bare NiAl(110), S atom (bonded to 2 C, and to Ni of the surface) of intact adsorbed thiophene, coverage 1.08 per nm²; r2SCAN on r2SCAN+rVV10 geometries; S Bader charge (ground state) 0.00 e; final-state Bader charge of S, including the core-hole charge -0.12 e; increase in the adsorbate's Bader electron population with the core hole (an overestimate of the charge transfer) 0.74
surface-hydroxylated m-HfO₂(-111) (2.3 OH_t and 2.3 OH_br per nm²), S atom (bonded to 2 H, and to Hf of the surface; donating an H bond to O) of intact adsorbed H2S, coverage 0.76 × 10¹⁴ cm⁻²; r2SCAN on r2SCAN+rVV10 geometries; S Bader charge (ground state) -0.28 e; final-state Bader charge of S, including the core-hole charge -0.19 e; increase in the adsorbate's Bader electron population with the core hole (an overestimate of the charge transfer) 0.25
AlN, pair made of a N self-interstitial and S replacing N, charge 0, atom: S with 1 N at 1.67 Å and 4 Al at 2.13 to 2.65 Å, part of the defect; r2SCAN; net Bader charge on S in the ground state -0.58 e
O(2×1)/Mo(110) with threefold-hollow adsorption at θ_O = 0.5, S atom (bonded to H and C, and to Mo of the surface) of intact adsorbed PhSH, coverage 0.89 × 10¹⁴ cm⁻²; r2SCAN on r2SCAN+rVV10 geometries; S Bader charge (ground state) 0.00 e; final-state Bader charge of S, including the core-hole charge -0.14 e; increase in the adsorbate's Bader electron population with the core hole (an overestimate of the charge transfer) 0.56
hexagonal SiC (space group No. 186), sulfur occupying the silicon site at a single Shockley fault with (3,1) stacking on the (0001) plane, 4H polytype, Zhdanov notation read towards the Si face, charge state 0; r2SCAN (VASP); Bader charge of S at the site nearest the fault plane 0.1 e; minimum S–C separation for the site nearest the fault plane 1.801 Å; off-center displacement of S at the site closest to the fault plane 0.55 Å; Bader charge of S far from the fault 0.3 e; d_min(S–C) far from the fault 1.804 Å; distance of the S atom from its ideal site in the bulk-like region far from the fault 0.25 Å
cubic InP (space group No. 216), substitutional S on the P sublattice at an anti-phase boundary on (110), with an in-plane translation away from the ideal structure, q = +1; r2SCAN; Bader charge of S at the site nearest the fault plane -0.85 e; nearest-neighbour distance of S at the site closest to the fault plane 2.193 Å; Bader charge of S far from the fault -1.00 e; shortest interatomic distance to S at a site far from the fault 2.643 Å
(0001) face of ruthenium with 25% of its hcp hollows filled by oxygen in a 2×2 superstructure, S atom (in F3S; bonded to 3 F, and to Ru of the surface) of reacted SF4 (split into F3S (on Ru) and F (on Ru)), coverage 0.99 × 10¹⁴ cm⁻²; r2SCAN on r2SCAN+rVV10 geometries (remark: other products may be lower); S Bader charge (ground state) 2.00 e; final-state Bader charge of S, including the core-hole charge 1.32 e; increase in the adsorbate's Bader electron population with the core hole (an overestimate of the charge transfer) 1.09
cubic TiN (space group No. 225), S diffusing interstitially, S on the N site with that atom kicked out in the ground state, at the highest saddle point for 3D diffusion, where S has 2 N and 2 Ti neighbors; r2SCAN; QTAIM atomic charge q(S) -0.06 e; sulfur atomic volume V from Bader partitioning 11.0 Å^3
cubic ZnSe (space group No. 216), sulfur replacing selenium at the intrinsic stacking fault on the (111) plane, q = 0; r2SCAN; Bader charge of S at the site nearest the fault plane -0.97 e; nearest-neighbour distance of S at the site closest to the fault plane 2.365 Å; Bader charge of S far from the fault -0.96 e; shortest interatomic distance to S at a site far from the fault 2.362 Å; relaxation volume far from the fault -6.8 Å^3
2H-WS₂, W vacancy, 2H, expt. lattice, 0 charge state; r2SCAN; ⟨q_Bader⟩ over 6 S atoms at 2.4 Å from the defect centre -0.59 e; ⟨q_Bader⟩ over 6 W atoms at 3.2 Å from the defect centre 1.47 e; ⟨q_Bader⟩ over 4 S atoms at 3.9 Å from the defect centre -0.68 e
clean Si(100)-p(2×2) with buckled dimers, S atom (bonded to C, and to Si of the surface) of intact adsorbed COS, coverage 0.85 × 10¹⁴ cm⁻²; r2SCAN on r2SCAN+rVV10 geometries (remark: partly dissociated, with a bond stretched by over 18%); S Bader charge (ground state) -0.62 e; final-state Bader charge of S, including the core-hole charge -0.38 e; increase in the adsorbate's Bader electron population with the core hole (an overestimate of the charge transfer) 0.47
RuAl (space group Pm-3m), S trapped at a vacancy of Al, S next to 8 Ru and 6 Al; r2SCAN; QTAIM atomic charge q(S) -0.57 e; sulfur atomic volume V from Bader partitioning 12.7 Å^3
α-quartz SiO₂, pair made of S replacing O and As replacing Si, charge -1, atom: S with 1 Si at 2.08 Å and 1 As at 2.28 Å, part of the defect; r2SCAN; net Bader charge on S in the ground state -1.06 e
clean CoSi₂(111) surface with Si–Co–Si trilayer termination, S atom (bonded to O and 2 Cl, and to Co of the surface) of intact adsorbed SOCl2, coverage 0.91 × 10¹⁴ cm⁻²; r2SCAN on r2SCAN+rVV10 geometries (remark: at best metastable, as a reacted form is lower); S Bader charge (ground state) 1.42 e; final-state Bader charge of S, including the core-hole charge 0.96 e; increase in the adsorbate's Bader electron population with the core hole (an overestimate of the charge transfer) 1.07
zinc-blende ZnS(110), with one H2S for each top Zn, a third of them split into SH and H, surface S atom (bonded to H and Zn; accepting 2 H bonds from S, donating an H bond to S; level with the surface's top heavy atom; one of 2 alike); r2SCAN on r2SCAN+rVV10 geometries (remark: the surface is metastable, as it has a lower form); S Bader charge (ground state) -0.44 e; final-state Bader charge of S, including the core-hole charge -0.34 e; range (max − min) of S 2p3/2 shifts over like atoms in the initial-state approximation 0.28 eV
0.25 ML O(fcc)/Ir(111)-(2×2), S atom (bonded to 2 H, and to Ir of the surface) of intact adsorbed H2S, coverage 0.98 × 10¹⁴ cm⁻²; r2SCAN on r2SCAN+rVV10 geometries; S Bader charge (ground state) 0.14 e; final-state Bader charge of S, including the core-hole charge -0.10 e; increase in the adsorbate's Bader electron population with the core hole (an overestimate of the charge transfer) 0.64